Formula & Space group & Method & Result \\
\hline
Sc3PdCu8 & P3m1 & r2SCAN & mean Bader basin volume (Sc) 11.1 Å³; mean Bader basin volume (Pd) 19.4 Å³; mean Bader basin volume (Cu) 14.6 Å³ \\
NaEuHgSb & F$\bar{4}$3m & r2SCAN+rVV10 & mean Bader basin volume (Na) 9.7 Å³; mean Bader basin volume (Eu) 21.7 Å³; mean Bader basin volume (Hg) 34.0 Å³; mean Bader basin volume (Sb) 44.7 Å³ \\
Y2RuRhZn & Imm2 & r2SCAN & mean Bader basin volume (Y) 15.7 Å³; mean Bader basin volume (Ru) 25.3 Å³; mean Bader basin volume (Rh) 24.8 Å³; mean Bader basin volume (Zn) 17.2 Å³ \\
SrY3(BO3)4 & R32 & r2SCAN & mean Bader basin volume (Sr) 17.6 Å³; mean Bader basin volume (Y) 12.7 Å³; mean Bader basin volume (B) 1.6 Å³; mean Bader basin volume (O) 16.4 Å³ \\
La$_3$Pd$_6$Sn$_5$ & Pmmn & r2SCAN & mean Bader basin volume (La) 22.2 Å³; mean Bader basin volume (Pd) 21.6 Å³; mean Bader basin volume (Sn) 23.1 Å³ \\
Mg$_3$PtAg$_2$ & P$\bar{3}$m1 & r2SCAN & mean Bader basin volume (Mg) 5.8 Å³; mean Bader basin volume (Pt) 32.6 Å³; mean Bader basin volume (Ag) 26.2 Å³ \\
γ-lead tetragermanate & - & r2SCAN & mean Bader basin volume (Pb) 23.0 Å³; mean Bader basin volume (Ge) 7.1 Å³; mean Bader basin volume (O) 14.1 Å³ \\
Co$_2$RhPt$_3$ & Cmmm & r2SCAN & mean Bader basin volume (Co) 10.0 Å³; mean Bader basin volume (Rh) 13.9 Å³; mean Bader basin volume (Pt) 16.4 Å³ \\